Simulation summary

removal of one neutral bromine atom from TeHBr⁺ in vacuum to leave TeH⁺ was studied in ωB97M-V//ωB97X-D3(BJ) (remark: not checked against measurements), where its dissociation energy at 0 K equals 2.24 eV. the gas-phase dissociation MoCl3(NMe2)⁻ → MoCl2(NMe2) + Cl⁻ was studied in ωB97M-V//ωB97X-D3(BJ) (remark: not checked against measurements), where its dissociation energy at 0 K equals 2.06 eV. the gas-phase dissociation In(OEt)3⁻ → In(OEt)2 + OEt⁻ was studied in ωB97M-V//ωB97X-D3(BJ) (remark: not checked against measurements), where its dissociation energy at 0 K equals 2.86 eV. the gas-phase dissociation Ti(OMe)2⁺ → Ti(OMe) + OCH3⁺ (rearranged) was studied in ωB97M-V//ωB97X-D3(BJ) (remark: not checked against measurements; unsure, as CCSD(T) disagrees; a ground state's spin is unsure), where its dissociation energy at 0 K equals 5.70 eV. Within ωB97M-V//ωB97X-D3(BJ), the dissociation of SiFClBrI⁻ into SiFBrI and Cl⁻ in the gas phase (remark: not checked against measurements) is found to have a dissociation energy at 0 K of 2.32 eV. the reaction Ru(OAc)⁺(g) → Ru⁺(g) + OAc(g) was studied in ωB97M-V//ωB97X-D3(BJ) (remark: not checked against measurements; an atom's spin-orbit lowering may be too small), where its dissociation energy at 0 K equals 3.42 eV. the gas-phase dissociation OsBr4⁺ → OsBr3 + Br⁺ was studied in ωB97M-V//ωB97X-D3(BJ) (remark: not checked against measurements), where its dissociation energy at 0 K equals 5.19 eV. the gas-phase dissociation HfCpMe3⁺ → HfMe3 + Cp⁺ was studied in ωB97M-V//ωB97X-D3(BJ) (remark: not checked against measurements), where its dissociation energy at 0 K equals 4.71 eV.